First-principles data

Crystal, Space group, Case, Functional, Remark, Result, experimental value
tetragonal HfLaNbO5, P4_2/m, -, r2SCAN meta-GGA, -, magnetic moment 0.00 μB/atom, -
In2Se3, R3m, -, r²SCAN+rVV10, -, ρ 5.68 g/cm^3; E_coh 3.36 eV per atom, In2Se3 (phase not stated): cohesive energy 3.05 eV per atom (heats of formation); In2Se3 (α): density 5.77 g/cm³ (X-ray density)
orthorhombic PdS3Si, Pbam, -, HSE06 hybrid DFT, -, theoretical E_gap 2.38 eV, -
monoclinic CoCs2Fe2O6, Cm, -, HSE06 hybrid DFT, -, theoretical E_gap 2.83 eV, -
orthorhombic scandium monoboride, Pmmm, -, r2SCAN meta-GGA, -, ρ 3.39 g/cm^3; energy above the lowest-energy combination of other phases 84 meV per atom; E_coh 5.70 eV per atom; DOS(E_F) 0.37 per eV per atom, -
swedenborgite BaCaCo4O7, -, -, r²SCAN+U, -, ρ 4.93 g/cm^3; energy above the lowest-energy combination of other phases 14 meV per atom, -
cubic Al7Co8V, Pm-3m, -, r2SCAN meta-GGA, -, magnetic moment 0.00 μB/atom, -
orthorhombic GeSrW4, Pmma, -, r2SCAN meta-GGA, -, E_f -0.17 eV per atom, -
rhombohedral BC3N(11-20) slab, R3m, -, r2SCAN meta-GGA, -, IP 5.35 eV, -
monoclinic Mn3Sc2Si, C2, -, r2SCAN meta-GGA, -, largest site-resolved magnetic moment 3.38 μ_B; volume magnetization μ_0M 0.00 T; abs(P(E_F)) 0.00 %; energy of the lowest non-ferromagnetic order relative to the ferromagnetic state -79 meV per magnetic atom, -
trigonal Mg2O9OsTl3, P-3c1, -, HSE06 hybrid DFT, -, E_f -1.24 eV per atom, -
orthorhombic CrSn4Ti(001) slab, F222, -, r2SCAN meta-GGA, -, specific surface energy 0.69 J/m^2, -
monoclinic F15Fe3Mo2, C2/m, -, r²SCAN+U, -, modulus of rigidity (G) 28 GPa; tensile modulus 70 GPa, -
tetragonal Ir3O10V2, P4_2/mnm, -, r2SCAN meta-GGA, the magnetic order is undecided, magnetic moment 0.00 μB/atom, -
monoclinic AlGaSb2Se2Zn2, P2_1, "light: sun, lifetime: 1, gap: HSE06, bands: semilocal", "a photovoltaic cell's simulation (drift-diffusion, with HSE06's gap and AMSET on r²SCAN's bands)", -, PCE under solar illumination 16.8 %; Voc (solar illumination) 1.10 V; short-circuit current per unit incident power under solar illumination 185 mA/W; fill factor under solar illumination 83 %, -
TiOF2, Imma, -, r²SCAN+rVV10, -, cell volume per atom 10.6 Å3/atom, -